DFT results

crystal & symmetry & system & functional & remark & result \\
\hline
NiAl3 & C2/m, monoclinic & - & hybrid DFT (HSE06) & doubtful: it relaxed to a cell whose proportions differ from the given one's by over 8% & density of states within about 0.2 eV of the Fermi level 0.280 states/eV per atom; mean Fermi velocity 9.444 10⁵ m/s \\
ZrSi2C3 & Imm2, orthorhombic & - & AM05 & doubtful: the gap is so narrow that the bands may be inverted & mean electron effective mass 0.32 electron masses \\
Cs2AgGaF6 & Fm-3m, cubic & - & DFT (r2SCAN) & - & formation energy -2.70 eV per atom \\
Zr3TiTa4Si4 & Amm2, orthorhombic & - & DFT (r2SCAN) & - & density of states within about 0.4 eV of the Fermi level 0.495 states/eV per atom; highest zone-centre vibration of the computed cell 369.5 cm⁻¹ \\
In2Ga3As2Sb3 & R3m, rhombohedral & (10-10) in-plane biaxial strain of -1% & DFT (r2SCAN) & - & lattice constant a 4.345 Å; lattice constant c 52.67 Å; density 5.567 g/cm³; mean distance to the nearest neighbour 2.588 Å; shortest distance from Sb to its first shell of neighbours 2.627 Å; longest distance from Sb to its first shell of neighbours 2.814 Å \\
lonsdaleite Ge & - & uniaxial strain ε = -2% along [1-100] & DFT (r2SCAN) & - & mean transverse strain 0.340 % \\
inverse perovskite La3InO & - & uniaxial strain ε = +1.5% along [110] & DFT (PBEsol) & without LO-TO splitting & highest zone-center phonon frequency 356 cm⁻¹ \\
CaWO4 & I41/a, tetragonal & - & DD-RSH-CAM & - & calculated smallest direct gap 7.500 eV \\
TaMoSe3Te & P3m1, trigonal & - & optB88-vdW & - & volume 23.5 Å³ per atom \\
LiTaSe3 & R3c, rhombohedral & - & HISS+SOC & - & calculated band gap 1.30 eV \\
TiTa4Mo & C2/m, monoclinic & uniaxial strain ε = +0.75% along [100] & r2SCAN+D3(BJ)-ATM+SOC & - & volume 17.3 Å³ per atom \\
HfTi2Fe3Al6 & Imm2, orthorhombic & fixed HfTi2Ru3Al6 cell & PET-OMat-S (machine-learned potential) & without LO-TO splitting & highest zone-center phonon frequency 368 cm⁻¹ \\